{"formula": "initially clean asymmetric-dimer Ge(100)-p(2×2) with HF added to a coverage of 4.7 × 10¹⁴ cm⁻²", "case": "recoil ejection of F from the surface, kick along the outward normal to the F atom, which has 1 F-Ge bond to the surface and is outermost, 1.28 nm² cell at 0 K", "xc": "r2SCAN molecular dynamics", "remark": "this method missed its lab check on differences between elements' cohesive energies; from the kinematics of one elastic head-on hit from behind, so not a sputtering threshold", "incident He ion energy Ei at which T_max reaches the recoil threshold [eV]": 9.40, "incident Ne ion energy Ei at which T_max reaches the recoil threshold [eV]": 5.41, "incident Ar ion energy Ei at which T_max reaches the recoil threshold [eV]": 6.19, "incident Kr ion energy Ei at which T_max reaches the recoil threshold [eV]": 8.97, "incident Xe ion energy Ei at which T_max reaches the recoil threshold [eV]": 12.2, "lowest primary electron energy able to impart the threshold recoil [keV]": 44.8}
{"formula": "clean Cu(111) surface after addition of 6.1 O/nm²", "case": "recoil ejection of Cu from the surface, kick along the outward normal to the Cu atom, which has 9 Cu-Cu and 1 Cu-O bonds to the surface and lies 1.13 Å below the highest atom, 0.66 nm² cell at 0 K", "xc": "r2SCAN molecular dynamics", "remark": "this method missed its lab check on differences between elements' cohesive energies; it probably has to squeeze past another atom; from the kinematics of one elastic head-on hit from behind, so not a sputtering threshold", "incident He ion energy Ei at which T_max reaches the recoil threshold [eV]": 31.2, "incident Ne ion energy Ei at which T_max reaches the recoil threshold [eV]": 9.51, "incident Ar ion energy Ei at which T_max reaches the recoil threshold [eV]": 7.34, "incident Kr ion energy Ei at which T_max reaches the recoil threshold [eV]": 7.09, "incident Xe ion energy Ei at which T_max reaches the recoil threshold [eV]": 7.92, "lowest primary electron energy able to impart the threshold recoil [keV]": 172}